Q: What does r2SCAN on HSE06 geometries give for a substitutional silver impurity at the tin site (AgSn) in tetragonal rutile SnO2 (charge -1, spin 1, about D2h symmetry, nucleus: Sn with 6 O at 2.06 to 2.07 Å, 5.86 Å from the atom with the most spin, mean of 12 alike) (remark: the isotropic part lacks core polarization)?
A: The isotropic ¹¹⁹Sn hyperfine coupling constant A_iso is 2.90 MHz and the axial component b of the tin-119 hyperfine tensor (A∥ = A_iso + 2b) is -0.17 MHz.

Task: estimate the LDA result for perovskite SrZrO3 with 2 N substituting for O and 1 O vacancy per 8 formula units (0 K clamped monodomain response, lowest-energy atomic arrangement found, zero-stress geometry in P1, axes apc ≤ bpc ≤ cpc) (remark: the same calculation in r2SCAN+rVV10 missed its lab check; the cell is polar, so this may be a frozen ferroelectric's response).
Answer: lowest eigenvalue of ε(0) 27.4, median eigenvalue of the static permittivity tensor εs 31.2 and maximum principal static relative permittivity 43.7

Q: What does rev-vdW-DF2 give for Zr(CH3O) on the Si-terminated ZrSi2(021) surface (axes c < a < b) (remark: this method missed its lab check)?
A: The formation energy referenced to solid Zr and gas-phase CH4, H2O and H2 is -1.36 eV.

Task: estimate the PBEsol ΔSCF on r2SCAN+rVV10 geometries result for a C atom (in a molecule with no bond to the surface; bonded to O and 2 C; one of 2 alike) of intact adsorbed 2,2,6,6-tetramethyl-3,5-heptanedione (enol) on β-Si3N4 (0001) facet functionalized with NH2 at 6.0/nm² and NH at 6.0/nm² (coverage 0.67 × 10¹⁴ cm⁻²) (remark: not checked against measurements; less sure, as electrons probably drifted into a level that the hole pulls down).
Answer: core-level C 1s binding-energy shift (relative to C bonded to O and 2 C in gaseous Hthd, a mean over 2 such atoms) -0.73 eV

Task: estimate the rev-vdW-DF2//r2SCAN+rVV10 result for the reaction Si3H8(g) → Si2H5* + SiH3* (dissociative adsorption) at the two atoms of one dimer (bare Ge and bare Ge) on Ge(001)-(2×1) with all other surface sites capped by Cl (in-plane supercell area 2.56 nm²) (remark: r2SCAN+rVV10 missed its lab check on barriers; one fragment hasn't reached its own site; other bonds change too).
Answer: Ea,rev 0.09 eV

Task: estimate the ωB97M-V//r2SCAN+rVV10 result for the reaction H2 → H* + H* (dissociative adsorption) on pristine InP(110) surface (in-plane supercell area 1.47 nm²) (remark: r2SCAN+rVV10 missed its lab check on barriers).
Answer: activation barrier relative to the adsorbed state 1.70 eV, relative energy of the transition state (zero = separated reactants) 1.58 eV, Ea,rev 1.50 eV and overall energy barrier (largest rise from any state to a later one) 1.70 eV

Q: What does HSE06 give for a substitutional platinum impurity at the barium site (PtBa) in tetragonal BaTiO3 (P4mm, no. 99) (remark: the perfect host is probably unstable at 0 K; spin-orbit coupling matters here, and is left out; less sure for a partly filled d or f shell; the host's gap is unsure)?
A: The (5+/+) defect level above the top of the valence band is 0.86 eV, the (5+/+) defect level below the bottom of the conduction band is 2.49 eV, the (+/0) defect level above the top of the valence band is 1.31 eV and the (+/0) defect level below the bottom of the conduction band is 2.04 eV.

Task: estimate the rev-vdW-DF2//r2SCAN+rVV10 result for the reaction 1/2 S2(g) → S(surface) on initially clean Mo(211) after adsorption of 1.0 S atoms per nm² (0.97 nm² slab cell) (remark: r2SCAN+rVV10 missed its lab check; r2SCAN+rVV10's magnetism here may be an artefact).
Answer: mean differential reaction energy over the range from zero to this coverage -3.53 eV